{"compound": "monoclinic AuAg2Sn4", "space_group": "C2/m", "method": "GGA-PBEsol", "atomic volume [A^3/atom]": 22.6}
{"compound": "orthorhombic zinc tin trioxide", "space_group": "Pnc2", "method": "HSE06", "atomic volume [A^3/atom]": 11.0}
{"compound": "monoclinic ordered MgTe0.5S0.5", "space_group": "Cm", "method": "LDA", "atomic volume [A^3/atom]": 27.0}
{"compound": "rhombohedral Sc2CSe", "space_group": "R3m", "method": "GGA-PBEsol", "atomic volume [A^3/atom]": 20.5}